## magnesium telluride (MgTe) [Cmc2$_1$], ε$_{biaxial}$ = +1.5%, strain plane (10$\bar{1}$0)
PBE results
a-axis length: 4.676 Å
b lattice parameter: 7.864 Å
lattice parameter c: 7.611 Å

## ordered InP$_{0.5}$Sb$_{0.5}$ [P3m1]
r2SCAN results
a-axis length: 4.397 Å
lattice parameter c: 14.50 Å

## TiSn$_2$SSe$_5$ [Cm]
PBE+D3(BJ) results
a-axis length: 13.30 Å
b lattice parameter: 3.696 Å
lattice parameter c: 8.861 Å

## Ga4Te2SeS [P3m1]
PBE+D3(BJ) results
a-axis length: 3.896 Å
lattice parameter c: 16.14 Å
crystallographic density D$_x$: 5.050 g/cm³
mean NN distance: 2.497 Å
average distance between Ga and its 4 nearest neighbours: 2.525 Å

## Cd4Se3Te [Pmm2]
r2SCAN results
a-axis length: 4.420 Å
b lattice parameter: 8.840 Å
lattice parameter c: 6.223 Å

## Pb$_3$S$_2$Se [P$\bar{3}$m1]
PBE results
a-axis length: 4.291 Å
lattice parameter c: 10.51 Å
crystallographic density D$_x$: 7.577 g/cm³
mean NN distance: 3.021 Å
separation of the closest pair of atoms: 3.008 Å

## Fe$_8$CN [Fm$\bar{3}$m]
PBE results
a-axis length: 7.559 Å

## WMoS2Se2 [P-6m2], Cr substituting for W, 1 in 4
PBE+D3(BJ) results
remark: doubtful
a-axis length: 3.202 Å
lattice parameter c: 12.37 Å
mean dopant-site bond length (CN = 6): 2.445 Å
atomic volume change ΔΩ/Ω$_0$: -0.969 %